Calculated properties

PBEsol gives tetragonal PtCu2 (I4/mmm) a formation energy of -0.11 eV per atom.